We ran PBEsol + Boltzmann transport on MoB (space group I41/amd) (remark: the same calculation in r2SCAN missed its lab check) and found that its phonon-limited resistivity at 673 K (along a) is 31.8 μΩ cm, its phonon-limited resistivity at 673 K (along c) is 42.8 μΩ cm and its phonon-limited resistivity at 673 K (averaged over directions) is 34.8 μΩ cm.

When Nb5B6 (space group Cmmm, No. 65) (with the a axis shorter than b) is calculated with r2SCAN + Boltzmann transport (remark: this method missed its lab check), the phonon-limited resistivity at 673 K (along a) is 30.3 μΩ cm, the phonon-limited resistivity at 673 K (along b) is 34.2 μΩ cm, the phonon-limited resistivity at 673 K (along c) is 38.1 μΩ cm and the phonon-limited resistivity at 673 K (averaged over directions) is 33.9 μΩ cm.